r²SCAN gives the (41-50) surface of Ga13SbAs7P7 (R3) (remark: may be polar) a surface energy σ of 0.67 J/m^2.
r²SCAN gives interstitial He in In2Ru2O7 (Fd-3m) a binding energy of a single interstitial He atom of -1.29 eV, a change in cell volume induced by one extra helium atom of 3.0 Å3 and a change in the cell's net magnetic moment due to a single helium interstitial of 0.00 μB.
r²SCAN gives LiTa6Nb12C15S6 (P-31m) a ΔE$_{f}$ of -0.83 eV/atom.
r²SCAN gives BiBO$_{3}$ (No. 9) a magnetic moment per atom of 0.00 Bohr magnetons per atom.
r²SCAN+U gives MoO$_{3}$ (No. 19) a crystal density of 4.53 g/cm^3 and a ΔE vs. competing phases of -37 meV/atom. In experiments on MoO3 (molybdite, Pnma), the density is 4.72 g/cm³ (calculated from X-ray cell).
r²SCAN predicts that InAl3P4 (Pmc21) has a bulk modulus K of 85 GPa.
r²SCAN+rVV10 gives Be$_{2}$ZnHgTe$_{4}$ (No. 17) a crystal density of 6.24 g/cm^3, a ΔE vs. competing phases of 18 meV/atom and an energy of cohesion of 2.91 eV/atom.
r²SCAN+U ΔSCF, scaled to measurement gives NaYBr4 (P2/c) an estimated E$_{abs}$ (Ce³⁺, lowest 4f→5d) of 3.53 eV.
r²SCAN predicts that PbYGe (No. 63) has a magnetic moment per atom of 0.00 Bohr magnetons per atom.
r²SCAN+rVV10 predicts that HgSiTe$_{2}$ (No. 140) has a shear modulus of 9 GPa and a Young's modulus E of 21 GPa.
r²SCAN+rVV10 predicts that the (010) YSi$_{3}$ surface (No. 63) has a surface energy σ of 1.14 J/m^2.
the study of adsorption in BEEF-vdW (on RPBE's structures) predicts that the (0001) Pt$_{14}$Te$_{25}$ surface (No. 143) (slab: large) has a Bayesian error estimate for the OH adsorption energy (BEEF-vdW) of 0.19 eV, a Bayesian error estimate for the OOH adsorption energy (BEEF-vdW) of 0.33 eV and a spread of the binding energy difference between adsorbed OH and OOH across the BEEF-vdW ensemble of 0.17 eV.
r²SCAN predicts that SrAlSi (P-6m2) has a ΔE$_{f}$ of -0.47 eV/atom.
r²SCAN gives Al$_{7}$Ga$_{2}$Fe$_{35}$Si$_{26}$ (No. 148) a shear modulus of 162 GPa and a Young's modulus E of 402 GPa.
r²SCAN+U predicts that the (10$\bar{1}$4) Fe$_{14}$Ca$_{4}$O$_{25}$ surface (No. 155) has an E$_{vac}$ − E$_{VBM}$ of 5.19 eV.
r²SCAN gives Th$_{7}$N$_{8}$ (No. 225) a mean atomic volume of 18.3 Å³ per atom.